Simulation summary

| compound | system | theory | remark | ALD window upper limit (scan range 50–400 °C) [°C] |
|---|---|---|---|---|
| thermal ALD of Ir on Ir(100) from Ir(EtCp)(cod), then H2 | doses: 10 Pa for 2 s then 100 Pa for 10 s, with 5 s purges, cod: 1,5-cyclooctadiene | a mean-field microkinetic model on rev-vdW-DF2 (worse than guessing on published processes) | this model missed its lab check; the model has no sink for the precursor's carbon, so any that stays limits growth; no sign that the precursor is stable; the precursor may go on decomposing, so the real window may end far lower; the film may be impure | 400 |